compound	space group	case	theory	remark	conduction-band effective mass [m₀]	measured
TaVO5	P2_1/m, monoclinic	-	DFT-PBEsol	doubtful	2.95	-
HfPtSi	F-43m, cubic	-	rev-vdW-DF2	-	1.05	-
NaZnF3	Pnma	+1.5% biaxial strain in the (001) plane	DFT (r2SCAN)	-	0.50	-
Pb2ZrTiO6	I4/m, tetragonal	-	DFT (LDA)	doubtful	0.73	-
LiLaW2Se8	I-4, tetragonal	-	DFT (r2SCAN)	-	0.87	-
HCl	I4mm, tetragonal	pressure: 3 GPa	rev-vdW-DF2	-	0.58	-
beta-tridymite SiO2	-	uniaxial strain ε = +1.2% along [11-20]	DFT (r2SCAN)	-	0.60	SiO2 (amorphous): electron mass 0.5 m_e (film, tunnelling effective mass, thermally grown thin oxide, Fowler-Nordheim tunnelling)
AlB5P6	Amm2	-	PBE+D3(BJ)	-	0.19	-
Ga3B2N5	I-4m2, tetragonal	-	DFT-PBEsol	doubtful	0.37	-
Ge3HfO8	Immm, orthorhombic	-	DFT-PBE	-	0.24	-
B2NP	P3m1, trigonal	-	DFT-PBE	-	0.43	-
NaLiSe	F-43m, cubic	(001) biaxial strain, ε_∥ = -2.25%, ε_⊥ = 0	DFT (LDA)	-	0.25	-
2H-CuScO2	P63/mmc	-3% biaxial strain in the (0001) plane	DFT-PBE	doubtful	0.69	-
In2MoO6	P-31m	-	vdW-DF-C09	doubtful	1.06	-
spinel CoGa2O4	-	uniaxial strain ε = +2% along [110]	DFT-PBE	-	0.33	-
rock salt CaS	Fm-3m, cubic	(001)-plane biaxial strain: -0.75%	WC	doubtful	0.41	-
cubic BaTiO3	Pm-3m	-2.4% biaxial strain in the (001) plane, other dimensions held	DFT (LDA)	-	0.51	unstrained BaTiO3 (P4mm): electron mass 6.5 m_e
BaSnZr2O6	Pmm2, orthorhombic	(001)-plane biaxial strain: -0.5%	DFT (r2SCAN)	-	0.84	-
CdZn3Se4	P-43m	on the lattice of CdZn3S4	DFT (LDA)	-	0.10	-
GeSiO4	Cmmm, orthorhombic	-	DFT-PBE	-	0.32	-
Pb2HfZrO6	R3m, rhombohedral	+1% strain along the [11-20] axis, no transverse cell relaxation	DFT-PBEsol	doubtful	0.35	-
monoclinic Na2CO3	-	(010)-plane biaxial strain: +3%	GLLB-SC	-	0.68	-
YGa2AlN4	Pm, monoclinic	-	DFT (LDA)	-	0.22	-
GaBNP	P-6m2	-	rVV10	-	0.25	-